1. amorphous SiO2 slab bearing 4.1 OH per square nanometer of surface, band of the antisymmetric deformation of CH3 bonded to C (mixed with the bend of CH bonded to two C and Ru; 3 modes per cell) at the reacting site before the step O-H* + O-Ru(EtCp)* → (O)2Ru* + EtCpH (earlier: Ru(EtCp)(dmpd) binds at O-H and loses dmpd as Hdmpd; dmpd = 2,4-dimethylpentadienyl), 1.5 nm² cell: DFT (PBEsol) (remark: not checked against measurements; one small patch, and a learned potential made the glass; rough, from few k-points) per-cell infrared absorption intensity summed over x and y in the surface plane 35 km/mol